DFT results

PBEsol gives Li2MnBr2Cl2 (Cmmm) (SL with (m, n) = (1, 1)) an orbital moment of the most magnetic element of 0.001 μB, a Poisson's ratio (Hill average) of 0.243, a longitudinal speed of sound in a polycrystal of 3.614 km/s, a transverse speed of sound in a polycrystal of 2.105 km/s and an elastic Debye temperature of 251.6 K. r2SCAN gives Mn2Co2SiGe (P-3m1) (SL with (m, n) = (2, 2)) (remark: doubtful) an orbital moment of the most magnetic element of 0.005 μB. r2SCAN gives FeCo2Ir2ZnGa2 (P4mm) (SL with (m, n) = (1, 1)) an orbital moment of the most magnetic element of 0.048 μB, a Poisson's ratio (Hill average) of 0.295, a longitudinal speed of sound in a polycrystal of 5.211 km/s, a transverse speed of sound in a polycrystal of 2.811 km/s and an elastic Debye temperature of 401.3 K.